compound, space group, theory, result
RbLi2PSe4, I-42m, r²SCAN+rVV10, "effective mass of holes in the a–b plane 1.9 mₑ; m*h,∥c 1.7 mₑ"
BaGa2HfCl8, P2/m, r²SCAN+rVV10, me*[010] 1.6 mₑ; electron m* at 2° relative to [101] 2.4 mₑ; electron m* at 15° relative to [10−1] 4.1 mₑ
BaNi2In, P63/mmc, r2SCAN, bulk modulus B 60 GPa
Zr2AsTe, P63/mmc, r2SCAN, DOS at the Fermi level (SOC included) 0.42 per eV per atom
MnPdCu6, P-6m2, r2SCAN, bulk modulus B 153 GPa
TlH2I, Pmmn, HSE06, computed bandgap 3.56 eV
BaLa2FeS5, I4/mcm, r2SCAN, atomic volume 24.1 Å³/atom
RbPbCoCl5, C2/c, HSE06, computed direct band gap 4.01 eV; computed band-gap energy (incl. SOC) 3.86 eV
Zr2ZnIn, P4/mmm, r2SCAN, imaginary dielectric function ε2 (interband only) at 3 eV 16; imaginary dielectric function ε2 (interband only) at 5 eV 12
barium metasilicate, P-1, r2SCAN, Ba 5p electron count per atom (filled states) 5.9; band center ε_5p − E_VBM of occupied Ba states -10.12 eV; Si 3p electron count per atom (filled states) 0.9; band center ε_3p − E_VBM of occupied Si states -3.93 eV; O 2p electron count per atom (filled states) 5.3; band center ε_2p − E_VBM of occupied O states -2.13 eV
CaMg2Al6O12, P-6, r2SCAN, computed bandgap 3.87 eV
K3Y3TiS8, R-3m, r²SCAN+rVV10, shortest Ti–S distance 2.50 Å; shortest Y–S distance 2.71 Å; shortest K–S distance 3.13 Å
C10H18Al2N2O12, C2, r²SCAN+rVV10, splitting of the top two valence bands 0.00 eV
CaZn2Al, Cmcm, r2SCAN, real part of the dielectric function at 633 nm -11; imaginary part of the relative permittivity at 633 nm 24
YWMnSi2, I-4m2, r2SCAN, atomic volume 17.0 Å³/atom
Rb5NdO4, Pmmn, r²SCAN+rVV10, "hole mass along the a-axis 3.0 mₑ; m*h,∥c 4.2 mₑ; effective mass of holes in the b direction 4.2 mₑ"
La7RuBr12, R-3, r²SCAN+rVV10, "m*h,∥c 3.4 mₑ"
BaIr2B2, Fddd, r2SCAN, colour parameter L* 71; CIE a* -1; b* coordinate in CIELAB colour space -4; CIELAB chroma 4
SrRhPdSi2, I-4m2, r2SCAN, colour parameter L* 74; CIE a* 0.00; b* coordinate in CIELAB colour space 14; CIELAB chroma 14
BaLa2BeS5, P21/c, r2SCAN, Ba 5p electron count per atom (filled states) 6.0; band center ε_5p − E_VBM of occupied Ba states -12.22 eV; La 5d electron count per atom (filled states) 1.7; La 4f electron count per atom (filled states) 0.2; band center ε_4f − E_VBM of occupied La states -1.45 eV; S 3p electron count per atom (filled states) 4.8
C20H22F4O6S2, C2, r²SCAN+rVV10, bulk modulus B 14 GPa
ErAu2In, Fm-3m, r2SCAN, colour parameter L* 90; CIE a* -4; b* coordinate in CIELAB colour space 16; CIELAB chroma 17
Rb5Nb2S4Cl9, Immm, r²SCAN+rVV10 shifted to the HSE06 gap, "n (E ∥ a, λ = 589 nm) 2.00; refractive index for 589 nm light polarised parallel to the b-axis 1.97; refractive index at 589 nm for light polarized along c 2.13"
Zr6GaSb2, P-62m, r2SCAN, volume-normalized absorption cross section of a small nanosphere in water (400–700 nm) 15 μm²/μm³; volume-normalized absorption cross section of a small nanosphere in water (700–1350 nm) 3.9 μm²/μm³